DFT results

crystal  symmetry  functional  result
tetragonal KRuP  P4/nmm, #129  r2SCAN+rVV10  shortest Ru–P distance 2.31 Å; shortest K–P distance 3.32 Å
tetragonal Tl3Cu2Br7  I4/mmm, #139  r2SCAN+rVV10  shortest Cu–Br distance 2.50 Å; shortest Tl–Br distance 3.23 Å
triclinic Rb2NaMn3F12  P-1, #2  r2SCAN+U  shortest Mn–F distance 1.82 Å; shortest Na–F distance 2.25 Å; shortest Rb–F distance 2.79 Å
orthorhombic SrNiP  Cmce, #64  r2SCAN  shortest Ni–P distance 2.13 Å; shortest Sr–Ni distance 3.11 Å
triclinic C15H14F3N3O3  P-1, #2  r2SCAN+rVV10  shortest C–H distance 1.08 Å; C–C nearest-neighbor distance 1.21 Å; shortest C–O distance 1.21 Å; shortest C–N distance 1.33 Å; shortest C–F distance 1.34 Å
C22H12MnO8  P-1  r2SCAN+rVV10  shortest H–O distance 1.01 Å; shortest H–C distance 1.08 Å; shortest C–O distance 1.24 Å; C–C nearest-neighbor distance 1.38 Å; shortest Mn–O distance 2.15 Å
triclinic RbGdCl4  P-1, #2  r2SCAN+rVV10  shortest Gd–Cl distance 2.66 Å; shortest Rb–Cl distance 3.21 Å
LaCu2Au10  Fmmm  r2SCAN  shortest Cu–Au distance 2.65 Å; Au–Au nearest-neighbor distance 2.72 Å; shortest La–Au distance 3.19 Å
triclinic Pd7Ag4Au  P-1, #2  r2SCAN  shortest Pd–Ag distance 2.79 Å; Pd–Pd nearest-neighbor distance 2.79 Å; Ag–Ag nearest-neighbor distance 2.80 Å; shortest Pd–Au distance 2.80 Å
CaCu2F12  P-4m2  r2SCAN+rVV10  shortest Cu–F distance 1.74 Å; shortest Ca–F distance 2.45 Å
tetragonal Ag4PuF10  I4/m, #87  r2SCAN  shortest Pu–F distance 2.25 Å; shortest Ag–F distance 2.31 Å
GeIrS  P21/c  r2SCAN  shortest Ge–Ir distance 2.39 Å; shortest Ge–S distance 2.39 Å
La3PtTe2  I4/mmm  r2SCAN+rVV10  shortest La–Pt distance 2.74 Å; shortest La–Te distance 3.25 Å
cubic K2LaPuO6  Fm-3m, #225  r2SCAN  shortest Pu–O distance 2.00 Å; shortest La–O distance 2.37 Å; shortest K–O distance 3.10 Å
tetragonal Mg2Rh4AlSi  P4/mmm, #123  r2SCAN  shortest Mg–Rh distance 2.57 Å; shortest Rh–Si distance 2.57 Å; shortest Rh–Al distance 2.62 Å
orthorhombic Au2Zn3  Fdd2, #43  r2SCAN  shortest Au–Zn distance 2.64 Å